First-principles data

[r²SCAN+rVV10] La6SbTe3S2 in C2/m: permittivity at 633 nm (ε1) = 2.9, permittivity at 633 nm (ε2) = 2.6
[r²SCAN] Cu2C2N3H2Cl2 in Imma: permittivity at 633 nm (ε1) = 3.3, permittivity at 633 nm (ε2) = 0.07